Calculated properties

otherwise hydrogen-covered silicon (001)-(2×1) surface, reaction SiH2Cl2(g) → SiH2Cl* + Cl* (dissociative adsorption; SiH2Cl goes to the Si atom and Cl to the Ge atom) at neighbouring atoms of two dimers in one row (bare Si and bare Ge), 2.36 nm² cell
functional: transition-state theory on HSE06-D3(BJ)//r2SCAN+rVV10
remark: r2SCAN+rVV10 missed its lab check on barriers
log10 of the number of barrier crossings per second per free site from the gas at 1 Torr, 400 °C: 3.8
log10 of the number of barrier crossings per second per free site from the gas at 1 Torr, 600 °C: 3.3
log10 of the number of barrier crossings per second per free site from the gas at 1 Torr, 800 °C: 3.0
log10 of the number of barrier crossings per second per free site from the gas at 1 Torr, 1000 °C: 2.9
log₁₀ of the first-order rate constant for reaction from the adsorbed state, in s⁻¹, at 400 °C: 10.8
log₁₀ of the first-order rate constant for reaction from the adsorbed state, in s⁻¹, at 600 °C: 11.0

one Ta atom on unsupported monolayer h-BN with a four-atom pore (one B and its three neighbours missing), at the transition state for passing through
functional: r2SCAN+rVV10
perpendicular distance from the mid-plane of the sheet: 0.00 Å
Bader partial charge of tantalum: 1.08 e
μ_Ta (Hirshfeld): 1.10 μ_B
total magnetic moment: 1 μ_B
distance of closest approach between Ta and B atoms: 2.37 Å
distance of closest approach between Ta and N atoms: 2.60 Å

α-cristobalite SiO2(101) with 4.9 single silanols per nm², reaction O-H* + SiH3(NMe2) → O-SiH3* + HNMe2 (first ligand exchange), 1.63 nm² cell
functional: transition-state theory on HSE06-D3(BJ)//r2SCAN+rVV10 with a CCSD(T) cluster correction
remark: r2SCAN+rVV10 missed its lab check on barriers
log10 of the first-order rate constant in s⁻¹ for barrier crossing from the adsorbed state at 300 °C: 7.8
log10 of the first-order rate constant in s⁻¹ for barrier crossing from the adsorbed state at 400 °C: 8.3

low-density amorphous InGaZnO4 (4.75 g/cm³), O atom (neighbours Zn at 1.96 Å (which has 4 O), In at 2.11 Å (5 O), In at 2.13 Å (5 O), Zn at 2.32 Å (4 O)), defect-free, quenched sample 3, 1 eV broadening, energy scale calibrated to ZnO's measured peak
functional: LAK with a full core hole on r2SCAN geometries
remark: not checked against measurements; a learned potential made the glass
absolute height of the 1st of 3 peaks in the oxygen K-edge absorption spectrum: 1.01 Mb
peak absorption cross section at the oxygen K edge (2nd peak out of 3): 0.59 Mb
absolute height of the 3rd of 3 oxygen K-edge absorption peaks: 0.36 Mb

ruthenium (P63/mmc), step along the [1-210] direction, of the type produced by an offcut toward (10-10), on the (10-11)-oriented surface, unreconstructed, terrace ending in a close pair of planes, one layer high, from the vicinal (30-32) surface with terraces 13.4 Å wide, second lowest-energy edge termination in PBEsol, whose least coordinated atom is Ru with 6 neighbours, mean over the Ru atoms with 8 neighbours within 3.15 Å
functional: DFT (PBEsol)
z − z_bulk (z along the outward normal of the vicinal surface): -0.11 Å
average change from bulk in the lengths of bonds to neighboring atoms: -1.6 %
centre of gravity of the occupied d states referenced to the Fermi energy: -2.63 eV

bare Si(100), with buckled dimers (p(2×2)), etch step SOCl2(g) → Cl (on 1 Si) + SOCl (on 1 Si) (SOCl2 breaking its S-Cl bond), 1.18 nm² cell
functional: HSE06-D3(BJ)//r2SCAN+rVV10
remark: its electronic state is in doubt; its k-points omit Γ, so the gap may be too wide
computed post-reaction thin-slab bandgap (products adsorbed, surface states included): 0.60 eV

amorphous multicomponent oxide with In, Ga and Zn cations in a mole ratio of 1:1:2, Zn atom (bonded to 4 O; 3.85 Å from the defect) at interstitial H (charge -1; as H on metal; nearest metals Zn at 1.7 Å, Zn at 1.7 Å, Ga at 2.5 Å, Zn at 3.0 Å and Ga at 3.2 Å)
functional: LAK on r2SCAN geometries
remark: such values missed their lab check; a learned potential made the glass; usually not the lowest form at this charge
zinc-67 quadrupolar coupling C_Q: -19.8 MHz

slab model of the tetragonal HfO2 (001) surface (P42/nmc, free-standing, 6 cation layers), indexed on a 3.6 × 3.6 × 5.2 Å cell, 2×1 cell, bare
functional: HSE06 on r2SCAN+rVV10 geometries
remark: not checked against measurements; it may have no barrier to the lower form; only metastable; the k-mesh can miss a band edge
E_vac − E_VBM averaged over both surfaces: 8.41 eV
χ (mean of both faces): 2.96 eV
computed band gap (counting any surface states): 5.45 eV

GaN(10-10) with one NH2 on each surface Ga atom and one H on each surface N atom, surface N atom (bonded to H and Ga, and to Hf of the adsorbate; accepting an H bond from N, donating an H bond to N; level with the adsorbate-free surface's top heavy atom) beside the adsorbed product of the step N-H* + HfCl4 → N-HfCl3* + HCl, coverage 1.01 per nm²
functional: HSE06 ΔSCF on r2SCAN+rVV10 geometries
remark: its lab check passed, but had no case like this; the product may have lower forms
EB(N 1s) (adsorbate-free surface E_vac = 0, calibrated to one experimental line): 400.92 eV
N 1s relative binding energy (substrate line set to zero): -0.26 eV

bare TiN(100), ordered monolayer of the carboxylic acid C13H26O2 (R-COOH → RCOO* + ½ H2, R = dodecyl), 3.2 molecules per nm², 2 per cell
functional: BEEF-vdW on rev-vdW-DF2 geometries
remark: this kind of calculation missed its lab check; such changes were mostly too negative
work function shift ΔΦ on coating: 0.31 eV

surface reaction CHCHCHC* + O* ⟶ CCHCHC* + OH* on the Mo(110) slab
functional: r2SCAN+rVV10//rev-vdW-DF2
remark: the same calculation in rev-vdW-DF2 missed its lab check
E_act vs. separately adsorbed reactants: 1.41 eV

rutile-structured TiO2, (110) film at +0.5% biaxial strain, space group Imma
functional: r2SCAN+rVV10
remark: not checked against measurements; its symmetry isn't settled
strain energy relative to the unstrained cell: 2.8 meV per formula unit
avg. in-plane stress (tensile +, compressive −): 2.6 GPa